Task: estimate the r²SCAN result for the (10-11) Ti3Co4Zn surface in R-3m.
Answer: work function φ 4.16 eV

Q: What does r²SCAN give for the (100) surface of rock-salt ScBi in Fm-3m?
A: The work function φ is 4.12 eV.